First-principles data

Crystal; System; Functional; Remark; Gallium-71 quadrupolar coupling C_Q [MHz]; Electric-field-gradient (EFG) asymmetry η
InGaZnO4 (amorphous, low density, 5.24 g/cm³); Ga atom (bonded to 4 O at 1.79 to 1.86 Å), defect-free, quenched sample 3; DFT-r2SCAN; "such values missed their lab check; a learned potential made the glass"; -16.1; 0.12